First-principles data

Formula  Case  Method  Restoring force on the hydrogen atom at t = 2.61 fs [eV/Å]  Restoring force on the hydrogen atom at t = 5.59 fs [eV/Å]  Restoring force on the hydrogen atom at t = 11.47 fs [eV/Å]
dimerized Si₀.₅Ge₀.₅(100) (2×1) with one H adsorbed on every dimer atom  recoil ejection of H from the surface, PKA: outermost H, H-Ge bonds to the surface: 1, recoil energy 3.461 eV at polar angle 25° from the outward normal, random unblocked azimuth, 1.22 nm² cell, 0 K, single MD trajectory  r²SCAN molecular dynamics  2.54  1.95  0.46